{"compound": "freestanding HfO₂ membrane with (010) faces and 6 cation layers, derived from the monoclinic P21/c polymorph", "system": "26 Å² surface cell, 1 HCl added to each of the top and bottom faces", "method": "HSE06 on r2SCAN+rVV10 geometries", "remark": "not checked against measurements; sensitive to the arrangement of H; the k-mesh can miss a band edge", "electron affinity (from the bulk band edge, mean of both faces) [eV]": 3.44}
{"compound": "free-standing Al₂O₃(001) (θ parent phase, C2/m, thickness of 6 cation layers)", "system": "indexed on a 11.8 × 2.9 × 5.6 Å cell, 2×1 cell, with 1 × (3 O replaced by 2 N) on each face per 34 Å² cell", "method": "one-shot HSE06 on r2SCAN+rVV10 orbitals and geometries", "remark": "not checked against measurements; the k-mesh can miss a band edge", "electron affinity (from the bulk band edge, mean of both faces) [eV]": 2.06}